- corundum (Al₂O₃), rhodium replacing aluminum (Rh_Al), charge -1, spin 1/2, about C1 symmetry, nucleus: O with 3 Al at 1.78 to 1.93 Å and 1 Rh at 2.21 Å, 2.21 Å from the atom with the most spin: HSE06 hybrid DFT ¹⁷O isotropic hyperfine coupling constant -79.9 MHz, anisotropic ¹⁷O hyperfine coupling constant b (A∥ = a + 2b) -16.1 MHz, e²qQ/h for ¹⁷O 2.37 MHz, EFG asymmetry parameter η 0.63, N↑ − N↓ in the atom's Voronoi cell 0.096 electrons, site-projected net spin of s character (PAW sphere) 0.009 electrons
- HfO₂ in Pca2₁, magnesium–scandium complex (Mg_Hf–Sc_Hf), charge 0, spin 1/2, about C1 symmetry, nucleus: O with 2 Hf at 2.05 to 2.07 Å and 1 Sc at 2.16 Å, 2.67 Å from the atom with the most spin: HSE06 hybrid DFT (remark: a lower, rearranged state exists; the electron may be partly the host's own) ¹⁷O isotropic hyperfine coupling constant -7.24 MHz, anisotropic ¹⁷O hyperfine coupling constant b (A∥ = a + 2b) -8.32 MHz, e²qQ/h for ¹⁷O 0.75 MHz, EFG asymmetry parameter η 0.06, N↑ − N↓ in the atom's Voronoi cell 0.046 electrons, site-projected net spin of s character (PAW sphere) 0.001 electrons